First-principles data

- triclinic Fe₃As₂O₈ in P1̄, +2% biaxial strain parallel to (001), zero out-of-plane strain: r2SCAN (remark: doubtful: two programs disagree under PBEsol) strain-induced change in total energy 6.800 meV per atom
- monoclinic ordered ZrI₀.₅Cl₀.₅Br₂ in Cm, Cm-ordered, unlike-pair fraction 67%: r2SCAN+D3(BJ) (remark: doubtful) reciprocal of the direction-averaged inverse hole effective mass 0.262 m0
- tetragonal Co₈Ta in I4/mmm, spin polarisation off: optPBE-vdW (remark: doubtful: it includes the strain energy of another functional's geometry) relative energy (reference: run with ferromagnetic initial moments) 96.45 meV per Co atom
- Zn2HgS2Te in I-4m2: Stillinger-Weber (force field) incompressibility 81 GPa
- monoclinic Al₄Ni₆Rh₃Ag₃ in Cm: r2SCAN incompressibility 176 GPa
- rhombohedral CoFe₆ in R3̄m, at 3 gigapascals: rVV10 net magnetization 2.23 Bohr magnetons per atom
- trigonal AlPGeS in P3m1, in the AlPSiS lattice: rev-vdW-DF2 incompressibility 43 GPa
- TiPdGe in P-62m, +1% uniaxial strain along [1-100]: PET-OMat-S (machine-learned potential) strain-induced change in total energy 0.623 meV per atom, σ_uniaxial (tensile > 0) 1.244 GPa
- orthorhombic As₂Se₃ (diarsenic triselenide) in Pnma: LDA (VWN) reciprocal of the direction-averaged inverse hole effective mass 0.777 m0
- cubic Au₃PS₄ in P4̄3m: PBEsol density of states within about 0.2 eV of the Fermi energy 0.156 states/eV per atom, isotropic shear modulus μ (Hill approximation) 9.51 GPa, Hill Young's modulus E_H 27.47 GPa, C11 90.73 GPa, C12 78.51 GPa, C44 12.79 GPa
- tetragonal GaCu₈Ca₄GeAs₆ in I4̄2m: r2SCAN+SOC (remark: doubtful) density of states within about 0.4 eV of the Fermi energy 0.296 states/eV per atom
- tetragonal BIT, at 5 gigapascals: r2SCAN lattice parameter along the a axis 3.791 Å, c-axis length 32.12 Å, theoretical density 8.425 g cm⁻³, mean nearest-neighbor separation 2.024 Å, smallest first-neighbour distance of bismuth 2.275 Å, maximum first-shell bond length around bismuth 2.870 Å; vs measured: Bi4Ti3O12 (Aurivillius, I4/mmm) at ambient pressure: a = 3.866 Å; Bi4Ti3O12 (tetragonal, I4/mmm) at ambient pressure: density = 7.96 g/cm³